DFT results

Task: estimate the r²SCAN+rVV10 result for a 2D sheet of ordered GeS0.5Se0.5 (space group P2_1/c, no. 14) (1 layer thick) (remark: doubtful: it relaxed to a cell whose proportions differ from the given one's by over 8%).
Answer: electron affinity 3.37 eV

Task: estimate the DFT-LDA result for the (11-20) surface of CsO3Cl (space group R3m, no. 160) (6.3 Å thick film).
Answer: electron affinity 1.27 eV

Q: What does r²SCAN+SOC give for the (100) surface of Fr2PtH2 (francium platinum hydride) (space group I4/mmm, no. 139) (8.8 Å thick film)?
A: The electron affinity is 1.27 eV.

Q: What does HSE12s give for the (010) surface of In2B2PAs3 (space group Cm, no. 8) (5.6 Å thick film)?
A: The electron affinity is 4.80 eV.

Q: What does GGA-PBEsol give for the (010) surface of CuBSe2 (space group Pna2_1, no. 33) (7.3 Å thick film)?
A: The electron affinity is 3.67 eV.

Task: estimate the r²SCAN result for a 2D sheet of CaPS3.
Answer: electron affinity 3.96 eV

Q: What does HISS give for a 2D sheet of Cu2ZrS3 (copper zirconium sulfide) (space group P2_1/m, no. 11) (3 layers thick)?
A: The electron affinity is 4.47 eV.

Q: What does r²SCAN+rVV10 give for the (110) surface of TaYN2O (space group Pnma, no. 62) (9.2 Å thick film)?
A: The electron affinity is 3.35 eV.

Task: estimate the r²SCAN+D3(BJ)-ATM result for the (100) surface of Ruddlesden-Popper ZrBa2O4 (space group I4/mmm, no. 139) (6.3 Å thick film).
Answer: electron affinity 0.95 eV

Q: What does DFT-LDA give for the (11-20) surface of wurtzite MgS (space group P63mc) (10.1 Å film)?
A: The electron affinity is 3.49 eV.

Q: What does GGA-PBEsol give for the (110) surface of BaMgH4 (barium magnesium hydride) (space group Cmcm, no. 63) (3.9 Å thick film)?
A: The electron affinity is 1.89 eV.

Q: What does HSE give for the (010) surface of AlNbO4 (aluminum niobium oxide) (space group C2/c, no. 15) (10.1 Å thick film)?
A: The electron affinity is 3.55 eV.